ωB97M-V//ωB97X-D3(BJ) predicts that gaseous ZnCl(Me-amd) (name: chloro(N,N'-dimethylacetamidinato)zinc) has a weight of N-centered 2p orbitals in the vertical-ionization hole orbital of 86 %, a weight of H-centered 1s orbitals in the vertical-ionization hole orbital of 10 % and a r_rms of the orbital vacated on vertical ionisation of 1.8 Å.

DD-PBE0 predicts that an O vacancy in amorphous Ga-Zn oxide (Ga:Zn = 1:1) (162-atom sample no. 3) (remark: a learned potential made the glass; not checked against measurements) has a migration energy for long-range transport measured from the global-minimum site, charge state +2 of 1.68 eV.

a collision-limit estimate on ωB97M-V//PBE0-D3(BJ) predicts that the gas-phase reaction WCl5(SMe2) → WCl5 + Me2S (remark: not checked against measurements; spin-orbit coupling is treated only roughly) has a log10 of the upper-bound first-order rate constant (s⁻¹) in the high-pressure limit at 200 °C of 8.3, a log10 of the upper-bound first-order rate constant (s⁻¹) in the high-pressure limit at 300 °C of 10.0 and a log10 of the upper-bound first-order rate constant (s⁻¹) in the high-pressure limit at 400 °C of 11.2.

hybrid DFT (HSE06) gives Te on O's site in monoclinic HfO2 (space group P21/c) (on the O site with 3 Hf neighbours at a mean 2.08 Å, net spin 1 μB at charge +1 and 0 μB at charge 0) (remark: it has rearranged away from the named sites; one charge is never the lowest (negative U); the host also self-traps holes; such values missed their lab check) an emission bandwidth at 0 K for hole capture by a center of charge 0 of 0.45 eV.

DFT (r2SCAN) gives the (110) APB in NiAl (space group Pm-3m, No. 221) (fault vector 1/2[1-11], laterally relaxed away from the ideal geometry, at 2% biaxial compression in the fault plane) (remark: this method missed its lab check) a fault energy per unit area of 559 mJ/m².

r2SCAN-D4//ωB97X-D3(BJ) predicts that the gas-phase dissociation IrMeCl → IrMe + Cl (remark: not checked against measurements; a ground state's spin is unsure) has a bond cleavage energy at 0 K of 3.46 eV.

HSE06 (relaxed in HSE06) gives hydrogen interstitial (H_i) in amorphous Ga-Zn oxide with Ga:Zn = 2:1 (168-atom supercell, sample 5, EF at the CBM, referenced to ½H2) (remark: a learned potential made the glass; not checked against measurements) an E_f at the most stable site (q = +1) of -0.12 eV and a formation energy E_f at the most favorable site for charge -1, with the -1 state restricted to the hydride of -0.70 eV.

r2SCAN with HSE06 band edges predicts that the Ti interstitial (Ti_i) in B4C (space group Cm, No. 8) (each chemical potential set to the energy per atom of the pure element) (remark: a lower state may be missing; not checked against measurements) has an E_form (EF at midgap) of 4.71 eV and an equilibrium charge state for a mid-gap Fermi level of 1 e.

r2SCAN+rVV10 gives Ga-doped tetragonal (P42/nmc) Hf0.5Zr0.5O2 with Ga on 6.25% of cation sites and compensating vacancies on 1.56% of O sites (Hf15Zr15Ga2O63 SQS supercell, one configuration, matched to the polar phase's (111) plane at 0% biaxial strain, own lowest-energy orientation) (remark: the tetragonal cell is distorted, and is tetragonal only on average) a cell volume divided by the number of cation sites of 33.25 Å³ and a σ∥ (mean in-plane stress, tensile positive) of 0.8 GPa.

PBEsol ΔSCF on r2SCAN+rVV10 geometries predicts that a C atom (in C4H9AlO; bonded to 3 H and C; one of 2 alike) of the adsorbed product of the step O-AlMe(OiPr)* + H → O-Al(OiPr)(CH2)* + H2 (earlier: AlMe2(OiPr) monomer binds at O-H and loses Me as CH4) on α-cristobalite SiO2(101) with 4.9 single silanols per nm² (coverage 0.61 per nm²) (remark: not checked against measurements; the product may have lower forms) has a C 1s binding energy shift relative to C bonded to 3 H and C in gas-phase AlMe2(OiPr) of -0.44 eV.

r2SCAN+rVV10 predicts that Bi_Se defect in a free-standing InSe monolayer (remark: such values missed their lab check) has a trap level Et − Ev (+/0) of -0.01 eV, a trap depth Ec − Et (+/0) of 2.08 eV, a charge-state transition energy E(+1/0) on the absolute vacuum scale of -6.28 eV, a trap level Et − Ev (0/-) of 0.83 eV, a trap depth Ec − Et (0/-) of 1.24 eV and a charge-state transition energy E(0/-1) on the absolute vacuum scale of -5.44 eV.

PBEsol on HSE06 geometries predicts that the Al–vacancy complex (Al_Zn–V_Zn) in wurtzite ZnO (charge +1, spin 1, about Cs symmetry, nucleus: Zn with 4 O at 1.94 to 2.00 Å, 2.0 Å from the atom with the most spin, mean of 2 alike, the higher in isotropic coupling's size of 2 such) (remark: the isotropic part lacks core polarization) has a ⁶⁷Zn Fermi contact parameter a of -7.89 MHz and a ⁶⁷Zn anisotropic hyperfine constant b (A∥ = a + 2b) of -1.16 MHz.